Simulation summary

## tetragonal Cs2TlTaSe4 (I-42m)
r2SCAN+D3(BJ)-ATM results
static εr: 9.9

## tetragonal SrNbNO2 (P4mm), under +4.5% shear between [100] and [001]
r2SCAN results
static εr: 22.6

## rhombohedral Na2LiRhCl6 (R3), +1.6% axial strain in the [0001] direction
PBEsol results
static εr: 5.8

## double perovskite Ba2ScTaO6 (Fm-3m)
PBEsol results
static εr: 43.2

## SbAlO3 (R3m)
r2SCAN results
static εr: 15.8

## cubic Ca6GeO8 (Fm-3m)
PBEsol results
static εr: 12.6

## K5AuIBr3 (Cm)
r2SCAN results
static εr: 5.2

## tetragonal NaLiIn2Se4 (I-4)
PBEsol results
static εr: 8.7

## orthorhombic ZnGeN2 (Pna21)
PBEsol results
static εr: 10.6

## H2CdO2 (Cm), +3% biaxial strain in the (001) plane
r2SCAN results
static εr: 7.4

## monoclinic BiSb3O8 (C2), under biaxial strain of +3% in the (001) plane
PBEsol results
static εr: 24.4

## MgCdZn4Te6 (Pmm2)
PBEsol results
remark: doubtful
static εr: 11.0

## rhombohedral HgSnF6 (R-3), at the lattice parameters of HgPbF6
PBEsol results
static εr: 7.0

## AcScSO6 (P312)
r2SCAN results
static εr: 17.7

## orthorhombic yttrium monoaluminate (YAlO3) (Pnma)
r2SCAN+D3(BJ) results
static εr: 16.3
experimental value: static permittivity 15.7 (at 10 GHz)

## trigonal BaPtWO6 (P312)
r2SCAN+D3(BJ) results
static εr: 14.1